crystal	symmetry	case	method	remark	result
Sb2ScAlO6	R3m	+0.75% shear strain between [1-100] and [0001]	revPBE0	-	calculated smallest direct gap 5.234 eV
In5SnSb3Te	P1	-	r2SCAN+D3(BJ)-ATM	-	volume 35.3 Å3/atom
Ra2TlTaO6	Fm-3m	-	DFT (PBEsol)	-	E_form -2.44 eV/atom
CuAlS2	P-4m2	-	DFT (PBEsol)	doubtful: two programs disagree under PBEsol	c-axis phonon thermal conductivity κph at T = 300 K 9.350 W/mK